DFT results

reaction Ru(cod)(CO)3* → Ru(cyclo[CCH2CH2CHCHCH2CH2CH])(CO)3* + H* on Ru(0001) precovered with 10.1 H per nm², 1.59 nm² cell, cod: 1,5-cyclooctadiene
functional: r2SCAN+rVV10//rev-vdW-DF2
remark: the same calculation in rev-vdW-DF2 missed its lab check on clean surfaces' barriers; the barrier may be far too high, as the path may not begin at the reactant's lowest pose; the search may have missed a lower arrangement of the layer; only an estimate, as no saddle converged
transition-state energy referenced to the vapor-phase reactant: -3.65 eV
change in transition-state energy from the clean surface, with both energies relative to the gas: 0.78 eV